Computed values

According to DFT (r2SCAN), an O atom (bonded to 3 In at 2.01 to 2.19 Å) in amorphous In-Ga-Zn oxide (In:Ga:Zn = 10:1:1) (defect-free, quenched sample 6) (remark: such values missed their lab check; a learned potential made the glass) has a C_Q(¹⁷O) of -3.59 MHz and an asymmetry parameter η of the electric field gradient tensor of 0.70.